First-principles data

| compound | functional | remark | result |
|---|---|---|---|
| Ti_W in free-standing monolayer 2H-WS₂ under 2% biaxial tensile strain | dielectric-dependent range-separated hybrid r2SCAN | a charge is only barely stable | stable charge state at midgap Fermi level -1 e; maximum stable charge state 1 e; lower limit of the stable charge-state range -2 e |
| Sn adatom on freestanding monolayer 1T-PtSe₂ | rev-vdW-DF2 | - | stable charge state at midgap Fermi level 0.00 e |
| Cl-on-Se substitutional defect in unsupported monolayer 2H-WSe₂ subjected to 2% equibiaxial compression | r2SCAN+rVV10 | - | stable charge state at midgap Fermi level 1 e |
| Y-for-B substitution in a suspended h-BN monolayer | dielectric-dependent range-separated hybrid r2SCAN | - | stable charge state at midgap Fermi level 0.00 e; maximum stable charge state 1 e; lower limit of the stable charge-state range -1 e |